Simulation summary

* Rb2NpPuBr8 in P-1: r²SCAN+rVV10 sizes of spin moments (with spin-orbit coupling, Np) 3.59 μB, sizes of spin moments (with spin-orbit coupling, Pu) 4.62 μB